compound & space group & theory & remark & formation energy [eV atom⁻¹] & experiment \\
\hline
YZrPt$_2$ & P4/mmm & RPA@r2SCAN & - & -1.08 & - \\
Sn7C & Pm & r2SCAN & - & 0.40 & - \\
AlGeSb & P-3m1 & rev-vdW-DF2 & doubtful: it includes the strain energy of another functional's geometry & 0.01 & - \\
Sn$_2$Pb$_2$HgTe$_5$ & Cm & SCAN+rVV10 & doubtful: it includes the strain energy of another functional's geometry & -0.23 & - \\
LaZnP & P6$_3$/mmc & HSE06 & doubtful: it includes the strain energy of another functional's geometry & -0.98 & - \\
La$_2$TiZnTa$_2$O$_2$ & P-4m2 & HSE06 & - & -0.61 & - \\
cubic TiC & - & WC & - & -0.92 & formation enthalpy = -184.5 kJ/mol (298 K) \\
VRhTe & F-43m & r2SCAN & - & -0.33 & - \\
TiNb$_3$Pd$_{12}$ & P-3m1 & HSE06 & - & -0.54 & - \\
C$_{10}$H$_8$Br$_2$I$_2$Sb$_2$Pt & P-1 & r2SCAN & doubtful: it includes the strain energy of another functional's geometry & 0.06 & - \\
WCo7 & Fm-3m & HSE06 & doubtful: it includes the strain energy of another functional's geometry & 0.10 & - \\
LiAgGa$_2$Se$_4$ & I-4 & MACE-MPA-0 (machine-learned potential) & - & -0.70 & - \\
InGaZnO$_4$ & R3m & r2SCAN & - & -1.91 & - \\
HfCr$_2$AlC$_2$ & P6$_3$/mmc & PBEsol & - & -0.37 & - \\
Cd6S2Se3Te & Pm & r2SCAN & - & -0.72 & - \\
La2NBi & P4/nmm & SevenNet-l3i5 (machine-learned potential) & - & -1.29 & - \\
2H-YCuO2 & P63/mmc & r2SCAN & - & -2.64 & - \\
Hf2ZrSiSe8 & P-42m & vdW-DF-cx & doubtful: it includes the strain energy of another functional's geometry & -0.94 & - \\
C$_{16}$H$_{22}$Br$_6$F$_2$N$_2$Sn & P-1 & rVV10 & - & -0.38 & - \\
RhCo$_7$ & Fm-3m & PBEsol & - & 0.05 & - \\
ordered PSe$_{1.5}$S$_{0.5}$ & Cm & LDA & doubtful: it includes the strain energy of another functional's geometry & -0.01 & - \\
CrPd$_{12}$Zn$_3$ & P4/mmm & PBEsol & - & -0.24 & - \\
PbMgSeTe & Pmn21 & LDA & doubtful: it includes the strain energy of another functional's geometry & -0.68 & - \\
Ni$_2$CuZn & Fm-3m & PBEsol & - & -0.13 & - \\